According to r²SCAN, the tetragonal Pd2Pt5Zn (114) surface [I4/mmm] (remark: on (114), next to Pt) has a barrier to splitting adsorbed H2S in r2SCAN of 0.07 eV and a transition-state energy for splitting H2S in r2SCAN of -0.798 eV.
At the r²SCAN level, the tetragonal Pd5SnSi (001) surface [P4/mmm] (remark: on the Pd side of (001), nearest to Pd) shows a barrier to splitting adsorbed H2S in r2SCAN of 0.18 eV, an energy of H2S's fragments side by side in r2SCAN of -1.43 eV and a transition-state energy for splitting H2S in r2SCAN of -0.481 eV.
At the r²SCAN level, the cubic Th3Ni3Sn4 (110) surface [I-43d] (remark: on (110), S next to Th, H to Ni and Th) shows a barrier to splitting adsorbed H2S in r2SCAN of 0.24 eV and a transition-state energy for splitting H2S in r2SCAN of -0.575 eV.
At the r²SCAN level, the (100) surface plane of osbornite (TiN) (remark: on (100), S next to Ti, H to N and Ti) shows a barrier to splitting adsorbed H2S in r2SCAN of 0.16 eV and a transition-state energy for splitting H2S in r2SCAN of -0.18 eV.
At the r²SCAN level, the rhombohedral MnNi4Zn3 (01-18) surface [R-3m] (remark: on (01−18), S next to Mn and Ni, H to Mn) shows a barrier to splitting adsorbed H2S in r2SCAN of 0.02 eV and a transition-state energy for splitting H2S in r2SCAN of -0.486 eV.
At the r²SCAN level, the orthorhombic Ba2Pd3P3 (116) surface [Immm] (remark: on (116), S next to Ba, H to Pd) shows a barrier to splitting adsorbed H2S in r2SCAN of 0.00 eV, an energy of H2S's fragments side by side in r2SCAN of -0.83 eV and a transition-state energy for splitting H2S in r2SCAN of -0.716 eV.
At the r²SCAN level, the tetragonal CrPt2 (001) surface [I4/mmm] (remark: on (001), next to Pt) shows a barrier to splitting adsorbed H2S in r2SCAN of 0.24 eV and an energy of H2S's fragments side by side in r2SCAN of -1.12 eV.
At the r²SCAN level, the rhombohedral Pd4ZnAl3 (11-20) surface [R-3m] (remark: on (11−20), S next to Al, H to Pd) shows a barrier to splitting adsorbed H2S in r2SCAN of 0.27 eV and a transition-state energy for splitting H2S in r2SCAN of -0.007 eV.
At the r²SCAN level, the cubic BaPdSi (110) surface [P213] (remark: on (110), S next to Ba, H to Pd) shows a barrier to splitting adsorbed H2S in r2SCAN of 0.05 eV and a transition-state energy for splitting H2S in r2SCAN of -0.655 eV.
At the r²SCAN level, the tetragonal FePd4 (121) surface [I4/m] (remark: on (121), S next to Fe and Pd, H to Pd) shows a barrier to splitting adsorbed H2S in r2SCAN of 0.20 eV and a transition-state energy for splitting H2S in r2SCAN of -0.52 eV.
According to r²SCAN, the (11-21) surface of Y3Pt2In3 [P-62m] (remark: on the YPt side of (11−21), S next to Y, H to Pt and Y) has a barrier to splitting adsorbed H2S in r2SCAN of 0.02 eV, an energy of H2S's fragments side by side in r2SCAN of -1.96 eV and a transition-state energy for splitting H2S in r2SCAN of -0.657 eV.
At the r²SCAN level, the tetragonal CoPt8 (301) surface [I4/mmm] (remark: on (301), next to Pt) shows a barrier to splitting adsorbed H2S in r2SCAN of 0.12 eV, an energy of H2S's fragments side by side in r2SCAN of -1.56 eV and a transition-state energy for splitting H2S in r2SCAN of -0.784 eV.